DFT results

compound; space group; case; theory; result
Zr6Si2Al; P-62m; on the lattice of Zr6Ga2Al; LDA; density of states within about 0.2 eV of the Fermi energy 1.115 states/eV per atom
LaCN₂I; P2₁/m; -; PBEsol; mean atomic volume 17.9 Å³ per atom